Simulation summary

- cubic cobalt disilicide (space group Fm-3m), ruthenium interstitial: DFT (r2SCAN) ΔV<sub>rel</sub>, 192-site supercell 9.1 Å^3, d<sub>min</sub>(defect–Si) 2.44 angstrom, Q<sub>Bader</sub>(Ru), defect atom -0.81 e
- monoclinic hafnium dioxide, tungsten substitutional on hafnium paired with a vacancy on the oxygen sublattice, ground-state structure at each charge state q: DFT (r2SCAN) (remark: not checked against measurements) relaxation volume in charge state 0 -3.8 Å^3
- quartz (silicon dioxide) (space group P3<sub>2</sub>21), boron substitutional on silicon paired with a phosphorus substitutional on silicon, ground-state structure at each charge state q: DFT (r2SCAN) (remark: not checked against measurements) relaxation volume in charge state +1 with the Fermi level at the valence band maximum -23.2 Å^3, V<sub>rel</sub> (q = +1, E<sub>F</sub> = CBM) -8.3 Å^3
- monoclinic zirconium oxide, silicon substitutional on zirconium paired with the hydrogen interstitial, ground-state structure at each charge state q: hybrid DFT (HSE06) (remark: not checked against measurements) relaxation volume in charge state +1 with the Fermi level at the valence band maximum 4.9 Å^3, V<sub>rel</sub> (q = +1, E<sub>F</sub> = CBM) 4.3 Å^3, dΔE_f/dε for (001) in-plane biaxial strain (positive in tension), q = +1, ε<sub>F</sub> = 0 at the VBM 95 meV/%, strain derivative of the defect formation energy under uniaxial tension along [100], charge state +1, Fermi level at the VBM 68 meV/%
- sapphire (aluminium oxide), cobalt interstitial, ground-state configuration along the migration path: DFT (r2SCAN) (remark: not checked against measurements) relaxation volume in charge state +1 with the Fermi level at the valence band maximum 10.4 Å^3, V<sub>rel</sub> (q = +1, E<sub>F</sub> = CBM) 18.4 Å^3
- bixbyite In2O3 (space group Ia-3), N on O's site next to N on O's site, in its lowest form at each charge: DFT (r2SCAN) (remark: not checked against measurements) relaxation volume in charge state +1 with the Fermi level at the valence band maximum 4.2 Å^3, V<sub>rel</sub> (q = +1, E<sub>F</sub> = CBM) 9.6 Å^3
- monoclinic indium gallium zinc oxide (space group P2/m), indium on the gallium site, cation-ordered structure, lowest-energy configuration for each charge state: DFT (r2SCAN) (remark: not checked against measurements) relaxation volume in charge state 0 8.8 Å^3, slope of the defect formation energy versus biaxial strain in the (001) plane (tensile positive) for charge state 0 -63 meV/%, ∂E<sub>form</sub>/∂ε for [100] uniaxial loading with free lateral relaxation, tensile strain positive, charge 0 -11 meV/%
- B2 nickel monoaluminide (space group Pm-3m), magnesium substitutional on nickel: DFT (PBEsol) (remark: not checked against measurements) defect relaxation volume 9.3 Å^3, slope of the defect formation energy versus biaxial strain in the (001) plane (tensile positive) -69 meV/%, dE_f/dε (uniaxial stress ∥ [100], tensile ε > 0) -21 meV/%
- w-aluminium nitride, hydrogen interstitial paired with a native nitrogen interstitial, ground-state structure at each charge state q: DFT (r2SCAN) (remark: not checked against measurements) relaxation volume in charge state -2 with the Fermi level at the valence band maximum 13.1 Å^3, V<sub>rel</sub> (q = -2, E<sub>F</sub> = CBM) -0.4 Å^3, dΔE_f/dε for (001) in-plane biaxial strain (positive in tension), q = -2, ε<sub>F</sub> = 0 at the VBM -478 meV/%, strain sensitivity of the defect formation energy under [100] uniaxial tensile stress, signed minimum over orientations (q = -2, Fermi level at VBM) -170 meV/%, max. dE_f/dε over orientations (uniaxial stress ∥ [100], tensile ε > 0, q = -2, E<sub>F</sub> = E<sub>VBM</sub>) -170 meV/%
- tetragonal titanium trialuminide (space group I4/mmm), copper substitutional on aluminum, Al site (2b) in the TiAl3-type structure: DFT (r2SCAN) ΔV<sub>rel</sub>, 256-site supercell -2.0 Å^3, d<sub>min</sub>(defect–Ti) 2.73 angstrom, Q<sub>Bader</sub>(Cu), defect atom -0.84 e
- tetragonal tungsten silicide (space group I4/mmm), migration of the boron interstitial, highest-lying saddle configuration for diffusion in 3D, boron neighboured by 2 Si and 2 W, host silicon dislodged from lattice sites: DFT (r2SCAN) (remark: rough, from a coarse k-mesh) defect relaxation volume 12.9 Å^3
- beta-carborundum, boron substitutional on silicon paired with a boron substitutional on silicon, ground-state structure at each charge state q: DD-r2SCAN (remark: not checked against measurements) relaxation volume in charge state -1 with the Fermi level at the valence band maximum -9.9 Å^3, V<sub>rel</sub> (q = -1, E<sub>F</sub> = CBM) -9.6 Å^3, min. slope of formation energy vs. (001) biaxial tensile strain across orientational variants of the defect, q = -1, E<sub>F</sub> = VBM 177 meV/%, maximum dE_f/dε over defect orientations for biaxial tensile strain in the (001) plane, q = -1, E<sub>F</sub> at the VBM 203 meV/%, strain sensitivity of the defect formation energy under [110] uniaxial tensile stress, signed minimum over orientations (q = -1, Fermi level at VBM) 63 meV/%, max. dE_f/dε over orientations (uniaxial stress ∥ [110], tensile ε > 0, q = -1, E<sub>F</sub> = E<sub>VBM</sub>) 136 meV/%
- L12 Al3Sc (space group Pm-3m), Fe on Al's site: DFT (r2SCAN) (remark: not checked against measurements) defect relaxation volume -2.7 Å^3, solute local moment 2.5 μ_B, difference in total spin moment between the defective and perfect supercells, M(defect) − M(perfect) 2.3 μ_B, minimum dE_f/dε over defect orientations for biaxial tensile strain in the (001) plane 19 meV/%, upper bound over defect orientations of the formation energy change per unit tensile biaxial strain in the (001) plane 38 meV/%, strain sensitivity of the defect formation energy under [100] uniaxial tensile stress, signed minimum over orientations 0 meV/%
- monoclinic ordered Hf<sub>0.5</sub>Zr<sub>0.5</sub>O<sub>2</sub> (space group Pc), vacancy on the oxygen sublattice paired with the hydrogen interstitial, ordered alloy, lowest-energy configuration for each charge state: DD-r2SCAN (remark: not checked against measurements) relaxation volume in charge state -1 with the Fermi level at the valence band maximum 0.9 Å^3, V<sub>rel</sub> (q = -1, E<sub>F</sub> = CBM) -1.3 Å^3, dΔE_f/dε for (001) in-plane biaxial strain (positive in tension), q = -1, ε<sub>F</sub> = 0 at the VBM -56 meV/%, strain derivative of the defect formation energy under uniaxial tension along [100], charge state -1, Fermi level at the VBM 7 meV/%
- diamond cubic Si (space group Fd-3m), As on Si's site next to Ga on Si's site, in its lowest form at each charge: hybrid DFT (HSE06) relaxation volume in charge state 0 5.4 Å^3, slope of the defect formation energy versus biaxial strain in the (001) plane (tensile positive) for charge state 0 -41 meV/%, ∂E<sub>form</sub>/∂ε for [110] uniaxial loading with free lateral relaxation, tensile strain positive, charge 0 -19 meV/%
- hexagonal Ti<sub>2</sub>AlN (space group P6<sub>3</sub>/mmc), H bound to the N vacancy, H at a site neighboring 6 Ti: DFT (r2SCAN) (remark: rough, from a coarse k-mesh) defect relaxation volume 0.4 Å^3
- β-gallia, fluorine substitutional on oxygen paired with a lithium substitutional on gallium, ground-state structure at each charge state q: DD-r2SCAN (remark: not checked against measurements) relaxation volume in charge state -1 with the Fermi level at the valence band maximum 0.3 Å^3, V<sub>rel</sub> (q = -1, E<sub>F</sub> = CBM) -6.9 Å^3, dΔE_f/dε for (001) in-plane biaxial strain (positive in tension), q = -1, ε<sub>F</sub> = 0 at the VBM -11 meV/%, strain derivative of the defect formation energy under uniaxial tension along [100], charge state -1, Fermi level at the VBM -1 meV/%
- anatase titania (space group I4<sub>1</sub>/amd), chromium substitutional on titanium, ground-state structure at each charge state q: DD-r2SCAN (remark: not checked against measurements) relaxation volume in charge state 0 -2.2 Å^3
- orthorhombic disilicon dinitride oxide (space group Cmc2<sub>1</sub>), titanium substitutional on silicon, ground-state structure at each charge state q: hybrid DFT (HSE06) (remark: not checked against measurements) relaxation volume in charge state 0 8.4 Å^3, slope of the defect formation energy versus biaxial strain in the (001) plane (tensile positive) for charge state 0 -140 meV/%, ∂E<sub>form</sub>/∂ε for [100] uniaxial loading with free lateral relaxation, tensile strain positive, charge 0 -70 meV/%
- hexagonal Al<sub>3</sub>Y (space group P6<sub>3</sub>/mmc), nitrogen interstitial: DFT (r2SCAN) ΔV<sub>rel</sub>, 288-site supercell 1.7 Å^3, d<sub>min</sub>(defect–Al) 1.96 angstrom, Q<sub>Bader</sub>(N), defect atom -2.39 e
- Cu (space group Fm-3m), Mn on Cu's site next to a vacancy of Cu, in the lowest form on its migration path: DFT (PBEsol) (remark: a rival form or path lies close; this method missed its lab check) defect relaxation volume -1.7 Å^3
- zinc-blende boron nitride, carbon substitutional on nitrogen, ground-state structure at each charge state q: hybrid DFT (HSE06) (remark: not checked against measurements) relaxation volume in charge state +1 with the Fermi level at the valence band maximum 3.3 Å^3, V<sub>rel</sub> (q = +1, E<sub>F</sub> = CBM) 3.8 Å^3, dΔE_f/dε for (001) in-plane biaxial strain (positive in tension), q = +1, ε<sub>F</sub> = 0 at the VBM -130 meV/%, strain derivative of the defect formation energy under uniaxial tension along [110], charge state +1, Fermi level at the VBM -65 meV/%
- β-trisilicon tetranitride, antimony interstitial, ground-state configuration along the migration path: DFT (PBEsol) (remark: not checked against measurements) relaxation volume in charge state +1 with the Fermi level at the valence band maximum 7.2 Å^3, V<sub>rel</sub> (q = +1, E<sub>F</sub> = CBM) 9.4 Å^3
- hexagonal ruthenium metal (space group P6<sub>3</sub>/mmc), migration of the carbon interstitial, at the highest-energy saddle point for 3D diffusion, C coordinated by 4 Ru: DFT (r2SCAN) (remark: rough, from a coarse k-mesh) defect relaxation volume 10.3 Å^3
- wurtzite zinc(II) oxide (space group P6<sub>3</sub>mc), cobalt interstitial, ground-state configuration along the migration path: DFT (r2SCAN) (remark: a rival form or path lies close; a doubtful electronic state; not checked against measurements) relaxation volume in charge state +2 with the Fermi level at the valence band maximum 13.8 Å^3, V<sub>rel</sub> (q = +2, E<sub>F</sub> = CBM) 17.1 Å^3
- cubic diamond (carbon), zinc substitutional, ground-state structure at each charge state q: DD-r2SCAN (remark: the spin is unsure) relaxation volume in charge state 0 10.0 Å^3, minimum dE_f/dε over defect orientations for biaxial tensile strain in the (001) plane, charge state 0 -575 meV/%, largest (most positive or least negative) strain derivative of the formation energy among defect orientations, (001) biaxial tension, q = 0 -495 meV/%, strain sensitivity of the defect formation energy under [110] uniaxial tensile stress, signed minimum over orientations (q = 0) -347 meV/%, highest slope of formation energy vs. tensile strain among defect orientations, uniaxial stress along [110], charge 0 -222 meV/%
- trigonal Ni<sub>2</sub>Al<sub>3</sub> (space group P-3m1), F substituting for Ni in an off-center position: DFT (r2SCAN) ΔV<sub>rel</sub>, 180-site supercell 5.2 Å^3, d<sub>min</sub>(defect–Al) 1.77 angstrom, off-centre displacement of the F defect atom from its site 1.09 angstrom, Q<sub>Bader</sub>(F), defect atom -1.04 e
- germanium-I, ruthenium substitutional, ground-state structure at each charge state q: DFT (r2SCAN) relaxation volume in charge state -1 with the Fermi level at the valence band maximum -0.8 Å^3, V<sub>rel</sub> (q = -1, E<sub>F</sub> = CBM) -8.3 Å^3, min. slope of formation energy vs. (001) biaxial tensile strain across orientational variants of the defect, q = -1, E<sub>F</sub> = VBM -18 meV/%, maximum dE_f/dε over defect orientations for biaxial tensile strain in the (001) plane, q = -1, E<sub>F</sub> at the VBM 16 meV/%, strain sensitivity of the defect formation energy under [110] uniaxial tensile stress, signed minimum over orientations (q = -1, Fermi level at VBM) -22 meV/%, max. dE_f/dε over orientations (uniaxial stress ∥ [110], tensile ε > 0, q = -1, E<sub>F</sub> = E<sub>VBM</sub>) 8 meV/%
- cubic OsAl (space group Pm-3m), boron interstitial, most favorable position, B surrounded by 2 Al and 4 Os atoms: DFT (r2SCAN) (remark: rough, from a coarse k-mesh) defect relaxation volume 9.5 Å^3
- hexagonal lanthanum(III) oxide, tin substitutional on lanthanum paired with a vacancy on the lanthanum sublattice, ground-state configuration along the migration path: DFT (r2SCAN) (remark: a rival form or path lies close; depends on the cell's size; not checked against measurements) relaxation volume in charge state -2 with the Fermi level at the valence band maximum -0.7 Å^3, V<sub>rel</sub> (q = -2, E<sub>F</sub> = CBM) -1.3 Å^3
- cubic gold (space group Fm-3m), copper substitutional: DFT (PBEsol) (remark: this method missed its lab check) defect relaxation volume -4.7 Å^3, slope of the defect formation energy versus biaxial strain in the (111) plane (tensile positive) 32 meV/%, dE_f/dε (uniaxial stress ∥ [100], tensile ε > 0) 4 meV/%
- body-centered cubic niobium metal, germanium substitutional: RPBE (remark: the same calculation in PBEsol missed its lab check) defect relaxation volume -3.6 Å^3, slope of the defect formation energy versus biaxial strain in the (110) plane (tensile positive) 19 meV/%, dE_f/dε (uniaxial stress ∥ [100], tensile ε > 0) 11 meV/%